First-principles data

Hg2SnSiP4 (No. 82) by r2SCAN+SOC => effective mass of electrons 0.07 m_0